Calculations on a surface O atom (bonded to 2 Si, and to Ru of the adsorbate; 1.8 Å below the adsorbate-free surface's top heavy atom) beside intact adsorbed RuO4 on dried a-SiO2 slab with a free OH coverage of 1.4 nm⁻² and strained Si exposed at the surface (surface coverage 0.69 nm⁻²) with PBEsol ΔSCF on r2SCAN+rVV10 geometries (remark: its lab check passed, but had no case like this; one small patch, and a learned potential made the glass; the surface is metastable, as it has a lower form) yield an O 1s binding energy (referenced to the vacuum level of the adsorbate-free surface, calibrated to one measured line) of 537.54 eV and an O 1s core-level shift with respect to the substrate line of -0.64 eV.